Calculated properties

* SiGeN<sub>2</sub>O [P2<sub>1</sub>, No. 4]: HSE06 (remark: doubtful: it includes the strain energy of another functional's geometry) energy relative to the composition-weighted average of Si<sub>2</sub>N<sub>2</sub>O and Ge<sub>2</sub>N<sub>2</sub>O in their Cmc21 forms 2.472 meV per atom